Calculated properties

Nb4Mo (I4/m), (110) surface, 20.6 Å film by r²SCAN -> work function 3.7 eV
AmCl$_3$ (P6$_3$/m, No. 176), (0001)-oriented surface, 8.2 Å film by GGA-PBEsol (remark: doubtful) -> work function 6.1 eV
ordered Hf$_{2.5}$Ti$_{0.5}$Rh$_2$ (P4/mmm, No. 123), (110)-oriented surface, 9.2 Å film by GGA-PBEsol -> work function 4.0 eV
LaCuIn$_2$, thin (001)-oriented layer, about 11 Å thick (on the ordered crystal's own axes) by GGA-PBEsol -> work function 4.0 eV
Ti$_3$Pd$_7$ (C2/m, No. 12), (100)-oriented surface, 20.6 Å film by BEEF-vdW -> work function 3.8 eV
ZrAg$_5$ (P4/mmm, No. 123), (110)-oriented surface, 6.2 Å film by GGA-PBEsol -> work function 4.2 eV
VW$_2$GeSi$_5$ (Fmm2, No. 42), (010)-oriented surface, 20.4 Å film by optB86b-vdW -> work function 4.5 eV
Ir$_3$ZnGa$_2$ (P4/mmm, No. 123), (110)-oriented surface, 6.4 Å film by r²SCAN -> work function 5.1 eV
TiCoNiZn (F-43m), (110) surface, 10.2 Å film by OFR2 -> work function 4.5 eV
NbAsSe$_5$ (P2$_1$/m, No. 11), 2D form, 1 layer by rVV10 -> work function 4.9 eV
Ba$_2$Cd (I4/mmm, No. 139), (110)-oriented surface, 14.8 Å film by GGA-PBEsol -> work function 2.6 eV
Nb$_2$WS$_6$ (C2/m, No. 12), 2D form, 2 layers by r2SCAN+D3(BJ) -> work function 5.7 eV
LaPdGe$_2$ (Cmcm, No. 63), (001)-oriented surface, 6.6 Å film by HISS -> work function 3.9 eV
CaHg$_2$ (P6/mmm, No. 191), (11-20)-oriented surface, 4.9 Å film by HSE06 -> work function 3.4 eV
Sr2CaIr (Pnma), (010) surface, 9.7 Å film by HSE06 (remark: doubtful: the k-mesh, or the interpolation on it, may be too coarse) -> work function 2.6 eV
Ta$_5$W$_4$Ru, thin (110)-oriented layer, about 9 Å thick, with Co for the outermost Ru by vdW-DF2 -> work function 4.9 eV
TaCrAlC (P6$_3$mc, No. 186), (10-10)-oriented surface, 5.1 Å film by HSE06 -> work function 4.5 eV
Ti$_2$ZnAl$_3$ (P6$_3$/mmc, No. 194), (10-10)-oriented surface, 8.9 Å film by BEEF-vdW -> work function 4.3 eV
Cr$_2$GaC (R3m, No. 160), (11-20)-oriented surface, 7.1 Å film by r²SCAN (remark: doubtful) -> work function 4.1 eV
OsRuP$_4$ (P2/m, No. 10), (110)-oriented surface, 7.5 Å film by GGA-PBEsol -> work function 5.0 eV
PbGe$_2$Br$_6$, neutral Br monovacancy (next to 2 Ge and 1 Pb) in a sheet, 27-atom cell by LDA -> work function 5.0 eV
ordered Ba$_{0.5}$Ca$_{0.5}$ (P4/nmm, No. 129), (101)-oriented surface, 8.3 Å film by LDA -> work function 1.2 eV
CaMg$_3$Zn (P2$_1$/m, No. 11), (010)-oriented surface, 8.5 Å film by HSE06 -> work function 3.4 eV
Rh$_4$Pt$_5$, thin (110)-oriented layer, about 12 Å thick ({100} on the underlying cubic axes), with Ni for the outermost Pt by GGA-PBEsol -> work function 5.0 eV
MgSc$_3$Ru$_2$ (P4/mmm, No. 123), (110)-oriented surface, 6.8 Å film by vdW-DF2 -> work function 3.4 eV
Cr$_4$Ni (Fmmm, No. 69), (001)-oriented surface, 9.9 Å film by N12 -> work function 4.5 eV
Au$_3$SbBi$_2$, thin (100)-oriented layer, about 14 Å thick ({11-20} on the underlying hexagonal axes), with As for the outermost Bi by HSE06 (remark: doubtful: this k-mesh is coarse for a metal) -> work function 4.9 eV
Nb$_2$TiVO$_8$ (Cmmm, No. 65), (100)-oriented surface, 9.9 Å film by GGA-PBEsol (remark: doubtful: the cell isn't fully relaxed) -> work function 4.6 eV
CaZn$_2$GaSi (I-4m2, No. 119), (100)-oriented surface, 4.0 Å film by r²SCAN -> work function 4.3 eV
V8Ir (I4/mmm), (100) surface, 8.9 Å film by r²SCAN -> work function 4.0 eV
GeTe (R-3m, No. 166), 2D form, 4 layers by r2SCAN+SOC (remark: doubtful) -> work function 4.0 eV [lab value: GeTe (R3m): work function 4.8 eV (2e+20 carriers per cm³, p-type, from Al-Al2O3-GeTe junction, tunnelling)]
Co3Ga (I4/mmm), (100) surface, 7.2 Å film by GGA-PBEsol -> work function 4.8 eV